With HSE06, we obtain for Mg2CdSeS2 (No. 36) a calculated minimum direct energy gap of 3.38 eV, a calculated E_gap with SO coupling of 3.31 eV, a volumetric mass density of 3.41 g/cm³ and a formation energy ΔE_cp relative to the most competing phases of 36 meV/atom.

With HSE06, we obtain for Sn3S4 (No. 12) a calculated minimum direct energy gap of 0.74 eV.

Calculations on Dy2OS2 (Pnma) with HSE06 (remark: 4f levels left out) yield a calculated minimum direct energy gap of 3.14 eV and a calculated E_gap with SO coupling of 3.12 eV.

Calculations on Bi2CdTiO6 (No. 146) with HSE06 yield a calculated minimum direct energy gap of 4.12 eV, a calculated E_gap with SO coupling of 3.53 eV, a volumetric mass density of 8.01 g/cm³ and a formation energy ΔE_cp relative to the most competing phases of 37 meV/atom.